Within GGA-PBE, the (110) facet of CuCoFe2 (space group Pmmm, no. 47) (film thickness 8.3 Å) is found to have a work function φ of 4.83 eV. Within PET-OMat-S (machine-learned potential), the (11-20) facet of hexagonal cadmium telluride (film thickness 6.9 Å) is found to have a specific surface energy of 0.17 J/m2. Within r²SCAN, a neutral Cd vacancy (site 7 of 8) in Cd8Se5Te3 (space group Cm) (32-atom cell, from the pure elements) (remark: doubtful: it includes the strain energy of another functional's geometry) is found to have a formation energy of 3.16 eV. Within GGA-PBE, the neutral N vacancy (site 3 of 4) in alpha-silicon nitride (space group P31c, no. 159) (supercell size: 28 atoms) is found to have an average outward movement of the atoms coordinating the defect site of -0.077 Å and a maximum host-atom displacement of 0.219 Å. The (11-20) facet of Al2InP3 (space group P3m1, no. 156) (film thickness 8.0 Å) was studied in DFT-LDA, where its CBM depth below vacuum equals 4.36 eV. BiNaSSe (space group R3m, no. 160) was studied in HSE06@PBE, where its calculated bandgap equals 1.93 eV. Within PET-OMAD-S (machine-learned potential), Zr2HfN3 (space group P-3m1, no. 164) is found to have an E_form of -1.97 eV/atom. Al2AgCuSe4 (space group I-4, no. 82) was studied in GGA-PBEsol, where its E_form equals -0.58 eV/atom. The (100) surface of Si2GeSn (space group Pmma) (8.0 Å film, hydrogen-capped) was studied in GGA-PBE, where its CBM depth below vacuum equals 3.83 eV. P-site Si in cubic titanium(IV) pyrophosphate (space group Pa-3, no. 205) (site fraction 1/8) was studied in GGA-PBEsol, where its cell length a equals 8.189 Å, its avg. dopant–NN distance (4 neighbors) equals 1.615 Å and its relative change in mean atomic volume equals 0.947 %. Within GGA-PBE, the (11-20) facet of ordered Sn0.25Si0.75 (space group P3m1, no. 156) (slab thickness 6.1 Å, H-passivated) is found to have a nucleus-to-nucleus film thickness excluding hydrogen atoms of 4.250 Å and a d_min (non-H atoms only) of 2.370 Å. Ge-site Ga (next to 4 Ge) in ordered Ge0.625Si0.375 (space group Pmm2, no. 25) (site fraction 1/20) was studied in GGA-PBEsol, where its ΔE_sub equals 0.15 eV.